First-principles data

crystal & system & functional & force pulling the WCl back (at 16.15 fs) [eV/Å] & force pulling the WCl back (at 33.79 fs) [eV/Å] & force pulling the WCl back (at 53.72 fs) [eV/Å] & force pulling the WCl back (at 76.16 fs) [eV/Å] & force pulling the WCl back (at 101.92 fs) [eV/Å] & force pulling the WCl back (at 136.14 fs) [eV/Å] \\
\hline
initially clean W(110) with 7.1 Cl atoms added per nm² & recoil ejection of WCl from the surface, WCl with its shared ligands kicked outward normal to the surface, its W bonded to 10 surface W and 1 surface Cl atoms, its Cl atoms making 2 bonds to surface W, W 1.93 Å under the uppermost atom, 0.85 nm², 0 K, one run at 12.68 eV recoil & r2SCAN molecular dynamics & 4.36 & 5.36 & 3.37 & 3.30 & 3.01 & 2.31 \\